With DFT (PBE), we obtain for MoFeCo₂P₂ (space group P6̄2m) (ε_[0001] = +3%, uniaxial) a N(E) within ~0.4 eV of E_F of 0.750 states/eV per atom, a spin polarisation near the Fermi level of -16.50 %, a largest local magnetic moment (spin contribution) of 1.848 μB, a total energy per atom referenced to zero strain of 8.367 meV/atom and a stress along the uniaxial loading direction (positive for tension) of 7.658 GPa. Calculations on W₂Mo₂Se₃Te₅ (space group Pm) ((001) biaxial strain, ε = +0.75%) with r2SCAN+D3(BJ) yield a N(E) within ~0.4 eV of E_F of 0.256 states/eV per atom, a total energy per atom referenced to zero strain of 1.533 meV/atom and an average of the two in-plane principal stresses (tension taken as positive) of 1.360 GPa.